Computed values

## MgCdSSe (P3m1), +2% biaxial strain in the (0001) plane
r2SCAN results
remark: without LO-TO splitting
maximum zone-center phonon frequency (no LO-TO splitting): 325 cm⁻¹

## TaW2CN2 (C2, #5), under 5 GPa pressure
PBEsol results
frequency of the lowest Γ-point optical mode (negative values denote imaginary frequencies): 193.6 cm⁻¹